First-principles data

According to binary-encounter-Bethe (BEB) theory on Hartree-Fock orbitals with an ωB97M-V threshold, gaseous Cu(CO)3 (name: tricarbonylcopper) (remark: not checked against measurements; Hartree-Fock's electronic state may differ from DFT's) has a ⟨σ_ion v⟩ for Maxwellian electrons at kT_e = 2 eV of 1e-15 m³/s, a ⟨σ_ion v⟩ for Maxwellian electrons at kT_e = 3 eV of 3.9e-15 m³/s, a ⟨σ_ion v⟩ for Maxwellian electrons at kT_e = 5 eV of 1.5e-14 m³/s and a ⟨σ_ion v⟩ for Maxwellian electrons at kT_e = 10 eV of 6.3e-14 m³/s.
At the binary-encounter-Bethe (BEB) theory on Hartree-Fock orbitals with an ωB97M-V threshold level, gaseous SiHCl2 (name: dichlorosilyl radical) (remark: not checked against measurements) shows a ⟨σ_ion v⟩ for Maxwellian electrons at kT_e = 2 eV of 2.5e-16 m³/s, a ⟨σ_ion v⟩ for Maxwellian electrons at kT_e = 3 eV of 2e-15 m³/s, a ⟨σ_ion v⟩ for Maxwellian electrons at kT_e = 5 eV of 1.3e-14 m³/s and a ⟨σ_ion v⟩ for Maxwellian electrons at kT_e = 10 eV of 6.8e-14 m³/s.
According to binary-encounter-Bethe (BEB) theory on Hartree-Fock orbitals with an ωB97M-V threshold, gaseous Lu(OH)2 (name: dihydroxolutetium) (remark: not checked against measurements; Hartree-Fock's electronic state may differ from DFT's) has a ⟨σ_ion v⟩ for Maxwellian electrons at kT_e = 2 eV of 1.3e-15 m³/s, a ⟨σ_ion v⟩ for Maxwellian electrons at kT_e = 3 eV of 5.1e-15 m³/s, a ⟨σ_ion v⟩ for Maxwellian electrons at kT_e = 5 eV of 1.9e-14 m³/s and a ⟨σ_ion v⟩ for Maxwellian electrons at kT_e = 10 eV of 6.8e-14 m³/s.
At the binary-encounter-Bethe (BEB) theory on Hartree-Fock orbitals with an ωB97M-V threshold level, gaseous BF3(SMe2) (name: (dimethyl sulfide)trifluoroboron) (remark: not checked against measurements) shows a ⟨σ_ion v⟩ for Maxwellian electrons at kT_e = 2 eV of 1.2e-16 m³/s, a ⟨σ_ion v⟩ for Maxwellian electrons at kT_e = 3 eV of 1.2e-15 m³/s, a ⟨σ_ion v⟩ for Maxwellian electrons at kT_e = 5 eV of 9.5e-15 m³/s and a ⟨σ_ion v⟩ for Maxwellian electrons at kT_e = 10 eV of 6.3e-14 m³/s.